With r2SCAN+rVV10, we obtain for the In3SbTe2 (011) surface in Immm a surface energy per unit area of 0.51 J/m2.
Calculations on the (001) surface of SrAu3In3 in Pmmn with r2SCAN meta-GGA yield a surface energy per unit area of 0.78 J/m2.
With r2SCAN meta-GGA, we obtain for the CSiTi2 (10-10) surface in P6_3/mmc a surface energy per unit area of 1.93 J/m2.
With r2SCAN+rVV10, we obtain for the (22-1) surface of Cu2InS3 in Cc a surface energy per unit area of 0.75 J/m2.
Calculations on the Sn3SrTe4 (112) surface in P4/mmm with r2SCAN+rVV10 yield a surface energy per unit area of 0.40 J/m2.
Calculations on the HfSe3 (102) surface in P2_1/m with r2SCAN+rVV10 yield a surface energy per unit area of 0.31 J/m2.
Calculations on the C5Ca4Ni2Ru (001) surface in C2 (NM calculation) with r2SCAN meta-GGA yield a surface energy per unit area of 0.79 J/m2.
Calculations on the (11-20) surface of BiSbTe3 in R3m with r2SCAN+rVV10 yield a surface energy per unit area of 0.47 J/m2.
With r2SCAN meta-GGA, we obtain for the defect chalcopyrite Al2HgTe4 (100) surface a surface energy per unit area of 0.36 J/m2.
Calculations on the (331) surface of FeIr7 in Fm-3m with r2SCAN meta-GGA yield a surface energy per unit area of 2.83 J/m2.
Calculations on the ordered ZnSn0.5Ge0.5P2 (121) surface in I-4 with r2SCAN meta-GGA yield a surface energy per unit area of 0.89 J/m2.
Calculations on the Al2MnSi (20-21) surface in P6_3/mmc with r2SCAN meta-GGA yield a surface energy per unit area of 1.54 J/m2.
With r2SCAN meta-GGA, we obtain for the HfMoN2 (012) surface in Pnma a surface energy per unit area of 2.33 J/m2.
With r2SCAN meta-GGA, we obtain for the PbTe4Y2 (103) surface in Pnma (remark: may be polar) a surface energy per unit area of 0.35 J/m2.
With r2SCAN meta-GGA, we obtain for the (111) surface of MnVO4 in Cmcm (remark: may be polar) a surface energy per unit area of 0.64 J/m2.
Calculations on the (0001) surface of ZnMoN2 in P63/mmc with r2SCAN meta-GGA yield a surface energy per unit area of 1.58 J/m2.
With r2SCAN meta-GGA, we obtain for the LuP4Ru6 (10-11) surface in P-6m2 a surface energy per unit area of 2.11 J/m2.
Calculations on the In4SbTe3 (110) surface in Pm-3m with r2SCAN+rVV10 yield a surface energy per unit area of 0.54 J/m2.
With r2SCAN meta-GGA, we obtain for the (001) surface of Ta2NiAs in P21/m (no spin) a surface energy per unit area of 2.16 J/m2.
Calculations on the Mo8NbW2 (110) surface in C2/m with r2SCAN meta-GGA yield a surface energy per unit area of 3.34 J/m2.
With DFT (PBEsol), we obtain for the (100) surface of antiperovskite Er3TlC in Pm-3m a surface energy per unit area of 1.31 J/m2.
With r2SCAN+rVV10, we obtain for the (111) surface plane of roquesite (CuInS2) (remark: may be polar) a surface energy per unit area of 0.77 J/m2.
With r2SCAN meta-GGA, we obtain for the (311) surface of CaYCo4 in F-43m a surface energy per unit area of 1.31 J/m2.
Calculations on the Cr2Nb4Si5 (010) surface in Ibam (NM calculation) with DFT (PBEsol) yield a surface energy per unit area of 2.25 J/m2.